According to r²SCAN, cubic Fe2Ru3IrSn2 (Pn-3m) has a net magnetic moment μ of 1.14 Bohr magnetons per atom.
According to r2SCAN+U, orthorhombic CuFeNbO6 (Pmmm) has a net magnetic moment μ of 0.00 Bohr magnetons per atom.
At the r2SCAN+rVV10 level, Mn3Al2SiO10(OH)2 (Pm) shows a net magnetic moment μ of 0.00 Bohr magnetons per atom.
According to r2SCAN+rVV10, LiYTeSe (R3m) has a net magnetic moment μ of 0.00 Bohr magnetons per atom.